compound	symmetry	method	G [GPa]	elastic modulus [GPa]
Al15Ge16WO48	P312	DFT-r2SCAN	72	185
GaZn26S27	F-43m	DFT-PBEsol	30	80
AlGa2InO6	C2/c	DFT-r2SCAN	79	207
Zr4MgO9	C2/m	DFT-r2SCAN	75	197
AlV3O9	C2/c	DFT-r2SCAN	35	85
PtMn3	P6_3/mmc	DFT-r2SCAN	66	167
Sc4O5	I4/m	r2SCAN+rVV10	106	264
CeNiZn4	P-6m2	DFT-r2SCAN	47	121
Sr3InP3	Pnma	r2SCAN+rVV10	28	70
1T-MnLi2O2	-	r2SCAN+U	64	163
Au3Ca2	Immm	DFT-r2SCAN	24	64
Al16Ti16Hf15Ca	P-3m1	DFT-r2SCAN	75	183
Zn23Zr6Si	Fm-3m	DFT-r2SCAN	67	168
ZnCo2B	C2/m	DFT-PBEsol	81	214
InY2N	P6_3/mmc	DFT-r2SCAN	55	138
RbBS3	P2_1/c	r2SCAN+rVV10	11	29
L12 Ni3Cr	Pm-3m	DFT-r2SCAN	92	238
Zn2Sn2As3P	C2	r2SCAN+rVV10	37	95
Ca2AlF7	Pnma	DFT-r2SCAN	21	58
L12 Au3Cu	-	DFT-r2SCAN	29	81
ZnPbO3	R-3	r2SCAN+rVV10	47	129
Nb8Co8PbSr15O48	F-43m	r2SCAN+U	116	288
BeB2C2	Pmmn	DFT-r2SCAN	163	386
Cu6LaSi2	P4/mmm	DFT-r2SCAN	60	156
Zr2BN	Cmcm	DFT-r2SCAN	130	322
Sn3Au2	Pnma	r2SCAN+rVV10	26	70
Al2Cu9Y3	Immm	DFT-r2SCAN	39	104
CdK2O2	Pbcn	r2SCAN+rVV10	18	49
V2TiO4	C2/m	r2SCAN+rVV10	92	234
Y2O2Te (yttrium oxytelluride)	I4/mmm	DFT-r2SCAN	43	109
NbIrGe	Pnma	DFT-r2SCAN	103	270
FeGa2P3O12	C2	r2SCAN+U	25	60